First-principles data

crystal, symmetry, system, method, remark, maximum PF/τ at room temperature [×10¹⁰ W/(m K² s)], maximum PF/τ at 600 K [×10¹⁰ W/(m K² s)], maximum PF/τ at 900 K [×10¹⁰ W/(m K² s)]
Na2ZnSiO4, Pc, holes, HSE06 with spin–orbit coupling, "The holes are so heavy that they may hop rather than move in bands, which the calculation assumes", 13, 17, 17
calcium cadmium arsenide (CaCd₂As₂), P3̄m1, valence-band holes, r2SCAN with spin–orbit coupling, "The undoped crystal's own electrons and holes change the coefficient by 10 μV/K or more up to 10¹⁸ per cm³ at 900 K, and the second set's often at heavier doping and lower temperature too. Those values hang on the gap, and on giving electrons and holes the same relaxation time. r2SCAN usually makes a gap too narrow. HSE06 gives these bands a gap of 0.87 eV", 5.8, 21, 41
tetragonal strontium titanium trioxide, -, conduction electrons, HSE06 with spin–orbit coupling, -, 24, 67, 110
CuP₃O₈, C2/m, conduction electrons, r2SCAN with spin–orbit coupling, -, 4.9, 15, 26